Computed values

Calculations on scandium-site lutetium in tetragonal ScNi2Ag (P4/mmm) (25% Lu doping) with DFT (LDA) (remark: doubtful: differences from other cells or methods may come from unequal k-meshes, smearings or other settings) yield an electronic density of states near the Fermi level (within about 0.4 eV) of 0.398 states/eV per atom. Calculations on titanium-site manganese (site 1 of 2) in hexagonal Ti4ZnInO2 (P-6m2) (1 out of 16) with DFT (r2SCAN) yield an electronic density of states near the Fermi level (within about 0.4 eV) of 0.605 states/eV per atom, an electron spin polarization in an energy window around EF of -1.50 %, a total spin moment ms of the cell of 4.272 μ_B and a maximum site-projected spin moment of 3.851 μ_B. Calculations on a neutral Ga vacancy (next to 1 N) in Ga2AlN2P (P3m1) (24-atom cell) with HISS yield an electronic density of states near the Fermi level (within about 0.4 eV) of 0.095 states/eV per atom. With DFT (r2SCAN), we obtain for neutral antisite germanium on the tin sublattice (site 1 of 2) in rhombohedral ordered Sn0.25Ge0.75 (R3m) (periodic cell with 32 atoms) an electronic density of states near the Fermi level (within about 0.4 eV) of 0.057 states/eV per atom. With hybrid DFT (HSE06), we obtain for Lu substituting for Y (11-fold site) in Y6GaBi2 (P31m) (1 in 18) an electronic density of states near the Fermi level (within about 0.4 eV) of 0.987 states/eV per atom. Calculations on tetragonal Y4CS3 (I4/mmm) with r2SCAN-L yield an electronic density of states near the Fermi level (within about 0.4 eV) of 0.305 states/eV per atom. Calculations on cubic Ca6AlFeO2 (Fm-3m) with DFT-PBEsol yield an electronic density of states near the Fermi level (within about 0.4 eV) of 0.884 states/eV per atom, an electron spin polarization in an energy window around EF of -55.79 %, a maximum site-projected spin moment of 2.609 μ_B and an energy of mixing ΔE_mix (reference states: Ca3AlO and Ca3FeO, both in space group Pm-3m) of 10.83 meV atom⁻¹. With DFT-PBEsol, we obtain for oxygen-site phosphorus (site 2 of 4) in α-copper(II) orthovanadate (P-1) (1 out of 16) an electronic density of states near the Fermi level (within about 0.4 eV) of 0.294 states/eV per atom, an electron spin polarization in an energy window around EF of -26.84 %, a total spin moment ms of the cell of 2.147 μ_B and a maximum site-projected spin moment of 0.486 μ_B. With BEEF-vdW, we obtain for tetragonal La2Sc4Ge3O2 (I4/mmm) an electronic density of states near the Fermi level (within about 0.4 eV) of 0.590 states/eV per atom. Calculations on a neutral Hf vacancy in HfTiN2 (P63/mmc) (32-atom cell) with DFT (r2SCAN) yield an electronic density of states near the Fermi level (within about 0.4 eV) of 0.309 states/eV per atom. Calculations on V substituting for Ir in Sc2Ir2O7 (Fd-3m) (1 in 8) with DFT (r2SCAN) yield an electronic density of states near the Fermi level (within about 0.4 eV) of 0.334 states/eV per atom, an electron spin polarization in an energy window around EF of -34.58 %, a total spin moment ms of the cell of 4.037 μ_B and a maximum site-projected spin moment of 0.595 μ_B. Calculations on orthorhombic VCrGe2O8 (Imm2) with WC yield an electronic density of states near the Fermi level (within about 0.4 eV) of 0.259 states/eV per atom, an electron spin polarization in an energy window around EF of 98.87 % and a maximum site-projected spin moment of 2.061 μ_B.